PbCd4Se5 (I-4) by PBEsol -> electron band mass 2.45 m₀
NaNCO (R3m) by TASK -> electron band mass 0.67 m₀
C20H28O4 (P-1) by SCC-DFTB+LJ (tight binding) (remark: doubtful) -> electron band mass 8.75 m₀
C14H18Br2N2Pd (P-1) by r²SCAN+D3(BJ) (remark: doubtful) -> electron band mass 5.81 m₀
TaYO4 (Cmc21), +1.5% uniaxial strain along [001] by PBEsol -> electron band mass 1.57 m₀
Ge2H6O2Se (Cmcm) by r²SCAN+D3(BJ)-ATM (remark: doubtful) -> electron band mass 0.88 m₀
polar orthorhombic HfO2 (Pca21) by TPSS -> electron band mass 1.80 m₀
NbLa3O7 (Pnma) by r2SCAN (remark: doubtful) -> electron band mass 1.59 m₀